{"compound": "ZrZn2K2OS4", "space_group": "C2/m, no. 12", "method": "DFT-r2SCAN", "magnetization M [μB/atom]": 0.0}
{"compound": "HfCo2Ge", "space_group": "Pnma, no. 62", "method": "DFT-r2SCAN", "modulus of elasticity in shear [GPa]": 68, "Young's modulus of elasticity [GPa]": 178}
{"compound": "wilhelmkleinite (ZnFe2As2O10H2)", "method": "r²SCAN+U", "highest magnetic moment on any atom [μ_B]": 3.96, "Js [T]": 0.00, "energy change from FM to the most stable non-FM ordering [meV per magnetic atom]": -44}
{"compound": "TaTlO4", "space_group": "P2/c, no. 13", "system": "neutral V_O defect", "method": "DFT-r2SCAN", "vacancy-induced change in total magnetic moment [μ_B]": 0.00}